First-principles data

Calculations on the (100) surface of K2CdSnS4 (I-4) (14.5 Å film) with vdW-DF2 (remark: doubtful: it includes the strain energy of another functional's geometry) yield a surface formation energy of 0.27 J m⁻².
Calculations on the (11-20) surface of Ge5S2Se2Te (R3m) (3.9 Å film) with PET-OMat-S (machine-learned potential) yield a surface formation energy of 0.15 J m⁻².
With LDA, we obtain for L12 NbRh<sub>3</sub>(311) (4.6 Å thick) (remark: doubtful: it includes the strain energy of another functional's geometry) a surface formation energy of 3.28 J m⁻².
Calculations on hexagonal Ir<sub>3</sub>Zn(11-20) (P-6m2) (5.4 Å thick) with LDA (remark: doubtful: it includes the strain energy of another functional's geometry) yield a surface formation energy of 3.51 J m⁻².
With LDA, we obtain for monoclinic Al<sub>3</sub>PAs<sub>2</sub>(100) (C2) (5.9 Å thick) (remark: doubtful: it includes the strain energy of another functional's geometry) a surface formation energy of 1.02 J m⁻².
Calculations on cubic LaYAgZn(110) (F-43m) (15.5 Å thick) with LDA (VWN) (remark: doubtful: it includes the strain energy of another functional's geometry) yield a surface formation energy of 1.02 J m⁻².
With GGA-PBEsol, we obtain for rhombohedral KNaHg<sub>2</sub>Br<sub>6</sub>(11-20) (R-3) (10.7 Å thick) (remark: doubtful: the cells may differ in a second way, such as a distortion that only some of them made, so their differences needn't come from the stated change) a surface formation energy of 0.09 J m⁻².
With BLYP, we obtain for the (11-20) surface of CsCaSbCl6 (P312) (10.5 Å film) (remark: doubtful: it includes the strain energy of another functional's geometry) a surface formation energy of 0.14 J m⁻².
With GGA-PBEsol, we obtain for monoclinic Na<sub>2</sub>Li<sub>2</sub>IrO<sub>4</sub>(001) (C2/m) (18.0 Å thick) a surface formation energy of 0.41 J m⁻².
With r²SCAN, we obtain for monoclinic MnNi<sub>3</sub>Ga(010) (C2/c) (12.9 Å thick) a surface formation energy of 2.33 J m⁻².
Calculations on tetragonal Ti<sub>2</sub>TaFe(110) (P4/mmm) (6.3 Å thick) with HSE (remark: doubtful: it includes the strain energy of another functional's geometry) yield a surface formation energy of 2.52 J m⁻².
With SevenNet-l3i5 (machine-learned potential), we obtain for the (001) surface plane of orthorhombic Pu (plutonium) (Fddd) (10.5 Å thick) a surface formation energy of 1.06 J m⁻².